Computed values

## sapphire (Al2O3), La at the Al position adjacent to Si at the Al position, most stable geometry for each charge state
HSE results
remark: its two charges lie on unlike sites or axes; not checked against measurements
transition level above valence band (+1/-1): 6.94 eV
pressure coefficient of the transition level's height above the valence band (+1/-1): 42 meV/GPa
pressure coefficient of the transition level's depth below the conduction band (+1/-1): 9 meV/GPa

## c-Si, substitutional Au impurity adjacent to a substitutional In impurity, most stable geometry for each charge state
HSE results
remark: the spin is unsure
transition level above valence band (+1/0): 0.22 eV
pressure coefficient of the transition level's height above the valence band (+1/0): 2 meV/GPa
pressure coefficient of the transition level's depth below the conduction band (+1/0): -20 meV/GPa